First-principles data

Within PBEsol, the neutral point defect V$_{\mathrm{Sc}}$ in FeScO$_{3}$ (R32) (supercell size: 40 atoms) is found to have a total magnetization of the cell of 3 μ_B and a max. atomic spin moment m$_{s}$ of 3.477 μ_B.

Within LDA, the point defect Sn$_{\mathrm{Bi}}$ in Li$_{2}$NbBiO$_{6}$ (R3) (1-in-4 replacement) (remark: doubtful: the moment doesn't fit the electron count, so bands are partly filled on this k-mesh) is found to have a total magnetization of the cell of 0.507 μ_B and a max. atomic spin moment m$_{s}$ of 0.043 μ_B.